First-principles data

Formula  Symmetry  Case  Functional  Remark  Energy relative to the Cm order with 50% unlike pairs [meV/atom]
Ni3CoTi4  P-1  P-1 ordered phase, 50% dissimilar pairs  vdW-DF3-opt2  doubtful: it includes the strain energy of another functional's geometry  -2.660
Si2GeC3  Cm  -  AM05  doubtful: it includes the strain energy of another functional's geometry  13.57
ZnCu2GeTe3Se  P1  P1 ordered phase, 42% dissimilar pairs  HSE06  doubtful: it includes the strain energy of another functional's geometry  2.467
PbLi2GeS3Se  Cc  -  SCAN+rVV10  doubtful: it includes the strain energy of another functional's geometry  0.843